DFT results

Calculations on Ag3CuF6 (space group R-3) with r²SCAN+rVV10 yield a FM stabilisation energy against the most favourable competing order of -20 meV per magnetic atom.
Calculations on Cs2TlCuF6 (space group Fm-3m) with DFT-r2SCAN yield a FM stabilisation energy against the most favourable competing order of -56 meV per magnetic atom.
Calculations on Cs<sub>3</sub>CoS<sub>3</sub> (space group No. 15) with DFT-r2SCAN yield a FM stabilisation energy against the most favourable competing order of -8 meV per magnetic atom.
With DFT-r2SCAN, we obtain for W<sub>2</sub>Mn<sub>3</sub>B<sub>5</sub> (space group No. 38) a FM stabilisation energy against the most favourable competing order of 37 meV per magnetic atom.
Calculations on FeOCl·H<sub>2</sub>O (space group No. 4) with r²SCAN+rVV10 yield a FM stabilisation energy against the most favourable competing order of -301 meV per magnetic atom.
With r²SCAN+U, we obtain for Ba<sub>3</sub>Fe<sub>2</sub>O<sub>7</sub> (space group No. 64) a FM stabilisation energy against the most favourable competing order of 1 meV per magnetic atom.
Calculations on Ba4CaTl2Sb (space group I4/mcm) with r²SCAN+rVV10 yield a FM stabilisation energy against the most favourable competing order of 61 meV per magnetic atom.
Calculations on neptunium tetrafluoride (NpF<sub>4</sub>) (space group No. 97) with DFT-r2SCAN yield a FM stabilisation energy against the most favourable competing order of 4 meV per magnetic atom.
Calculations on MoCl3 (space group P63/mcm) with r²SCAN+U+rVV10 yield a FM stabilisation energy against the most favourable competing order of -144.5 meV per magnetic atom.
Calculations on Sr<sub>2</sub>La<sub>2</sub>Fe<sub>4</sub>O<sub>11</sub> (space group No. 38) with DFT-r2SCAN yield a FM stabilisation energy against the most favourable competing order of -364.6 meV per magnetic atom.
With r²SCAN+U, we obtain for Mn<sub>5</sub>O<sub>8</sub> (space group No. 12) (remark: the magnetic order is undecided) a FM stabilisation energy against the most favourable competing order of 1 meV per magnetic atom.
Calculations on Cs<sub>2</sub>MnO<sub>2</sub> (space group No. 139) with r²SCAN+rVV10 yield a FM stabilisation energy against the most favourable competing order of -72 meV per magnetic atom.
With r²SCAN+U, we obtain for MnCrAsO6 (space group P-421m) a FM stabilisation energy against the most favourable competing order of -25 meV per magnetic atom.
Calculations on NbV<sub>3</sub>O<sub>6</sub> (space group No. 146) with r²SCAN+U yield a FM stabilisation energy against the most favourable competing order of -120 meV per magnetic atom.
Calculations on Mn2F5 (space group C2/m) with r²SCAN+U yield a FM stabilisation energy against the most favourable competing order of -8 meV per magnetic atom.
Calculations on CuSi<sub>2</sub>O<sub>5</sub> (space group No. 36) with r²SCAN+rVV10 (remark: the magnetic order is undecided) yield a FM stabilisation energy against the most favourable competing order of 0.0 meV per magnetic atom.
Calculations on lithium nickelate (LiNiO<sub>2</sub>) (space group No. 141) with r²SCAN+U+rVV10 yield a FM stabilisation energy against the most favourable competing order of -7 meV per magnetic atom.
With DFT-r2SCAN, we obtain for Mn2OIBr (space group I4mm) a FM stabilisation energy against the most favourable competing order of -157 meV per magnetic atom.
With r²SCAN+U+rVV10, we obtain for Mn<sub>2</sub>FeCl<sub>6</sub> (space group No. 136) a FM stabilisation energy against the most favourable competing order of -36 meV per magnetic atom.
With r²SCAN+U, we obtain for CaMn<sub>4</sub>O<sub>8</sub> (space group No. 12) (remark: the magnetic order is undecided) a FM stabilisation energy against the most favourable competing order of 0.0 meV per magnetic atom.
Calculations on Mn<sub>2</sub>VF<sub>6</sub> (space group No. 162) with DFT-r2SCAN yield a FM stabilisation energy against the most favourable competing order of -17 meV per magnetic atom.
Calculations on Na<sub>2</sub>CoO<sub>3</sub> (space group No. 63) with DFT-r2SCAN yield a FM stabilisation energy against the most favourable competing order of -315.1 meV per magnetic atom.
With DFT-r2SCAN, we obtain for Cu<sub>3</sub>Zn<sub>2</sub>V<sub>2</sub>O<sub>10</sub> (space group No. 164) a FM stabilisation energy against the most favourable competing order of -20 meV per magnetic atom.
With r²SCAN+U, we obtain for FeVO4 (space group Cmmm) a FM stabilisation energy against the most favourable competing order of -202 meV per magnetic atom.